Computed values

HSE06 hybrid DFT predicts that γ-LiBO2 has an E_form of -2.49 eV per atom. Experimentally, LiBO2 (P21/c) has a formation enthalpy of -1019.2 kJ/mol (298.15 K).
r²SCAN+D4 predicts that SiTe in Cmc21, No. 36 has an average volume per atom of 29.0 A^3/atom.